First-principles data

Formula & Symmetry & Theory & Result \\
\hline
FeScF$_{5}$ & C2/c, #15 & HSE06, on the structure from r²SCAN+U & optical dielectric constant 2.26 \\
NaAlF$_{4}$ & Cmcm, #63 & DFT-r2SCAN & optical dielectric constant 1.83; lowest optical phonon frequency at Γ 20 cm⁻¹; frequency of the highest optical mode at the Γ point (LO–TO splitting included) 754 cm⁻¹; total hyperbolic bandwidth 275 cm⁻¹; lowest polar transverse optical phonon frequency ω$_{TO}$ 20 cm⁻¹ \\
Pr$_{3}$HfAs$_{2}$F$_{7}$ & R3m, #160 & DFT-r2SCAN & optical dielectric constant 8.12; lowest optical phonon frequency 44 cm⁻¹; frequency of the highest optical mode at the Γ point (LO–TO splitting included) 475 cm⁻¹; largest principal refractive index 3.17; max. principal BEC of Hf 7.33 e \\
BaTiOF4 & No. 9 & r²SCANh & optical dielectric constant 2.72; lowest optical phonon frequency at Γ -47 cm⁻¹; frequency of the highest optical mode at the Γ point (LO–TO splitting included) 923 cm⁻¹ \\
Na3Li2Cu3Ti4O12 & C2/m & r²SCAN+U & optical dielectric constant 4.89; lowest optical phonon frequency at Γ 51 cm⁻¹; frequency of the highest optical mode at the Γ point (LO–TO splitting included) 778 cm⁻¹; lowest polar transverse optical phonon frequency ω$_{TO}$ 51 cm⁻¹ \\
Ca$_{3}$MgB$_{8}$O$_{16}$ & P2$_{1}$, #4 & DFT-r2SCAN & optical dielectric constant 2.75; lowest optical phonon frequency at Γ 66 cm⁻¹; frequency of the highest optical mode at the Γ point (LO–TO splitting included) 1483 cm⁻¹ \\
ordered AlAs$_{0.5}$P$_{0.5}$ & P$\bar{4}$m2, #115 & r²SCANh & optical dielectric constant 7.48; lowest optical phonon frequency at Γ 132 cm⁻¹; frequency of the highest optical mode at the Γ point (LO–TO splitting included) 468 cm⁻¹ \\
BaSrGaTaO$_{6}$ & F$\bar{4}$3m, #216 & PBE0 & optical dielectric constant 4.11; lowest optical phonon frequency at Γ 76 cm⁻¹; frequency of the highest optical mode at the Γ point (LO–TO splitting included) 843 cm⁻¹ \\
NiAs-type MgTe & P6$_{3}$/mmc, #194 & HSEsol & optical dielectric constant 7.78; lowest optical phonon frequency at Γ 96 cm⁻¹; frequency of the highest optical mode at the Γ point (LO–TO splitting included) 314 cm⁻¹ \\
Zn$_{2}$SnS$_{4}$ & I$\bar{4}$, #82 & r²SCANh & optical dielectric constant 5.38; lowest optical phonon frequency at Γ 96 cm⁻¹; frequency of the highest optical mode at the Γ point (LO–TO splitting included) 383 cm⁻¹ \\
Mg(BF$_{4}$)$_{2}$ & P$\bar{3}$m1, #164 & DFT-r2SCAN & optical dielectric constant 1.78; lowest optical phonon frequency at Γ 24 cm⁻¹; frequency of the highest optical mode at the Γ point (LO–TO splitting included) 1319 cm⁻¹ \\
Pb$_{4}$MgS$_{5}$ & R$\bar{3}$m, #166 & DFT-r2SCAN & optical dielectric constant 11.29 \\